Calculated properties

Task: estimate the r²SCAN+U result for Rb2Fe2TiMo6O24 (P-1, #2).
Answer: ΔHf -2.08 eV atom⁻¹